Simulation summary

According to r²SCAN, LiYF4 (I-43d) has a heat of formation of -3.9 eV/atom. At the r²SCAN level, Mn2Co5Si12 (P4/mmm) shows a heat of formation of -0.3 eV/atom.